DFT results

* a-InGaZnO4, O atom (bonded to 1 In and 3 Zn at 1.93 to 2.16 Å), defect-free, melt-quenched sample 5: LAK on r²SCAN geometries (remark: such values missed their lab check; a learned potential made the glass) NQCC C_Q for ¹⁷O 1.50 MHz